Simulation summary

1. Ge1 Hf1 O8 Si2 in I-4m2: SCAN (remark: doubtful: it includes the strain energy of another functional's geometry) formation energy -2.8 eV atom⁻¹
2. Ga1 In1 O6 Sc2 in R32, ordered R32 structure with 0% unlike-atom pairs: SevenNet-0 (machine-learned potential) formation energy -2.6 eV atom⁻¹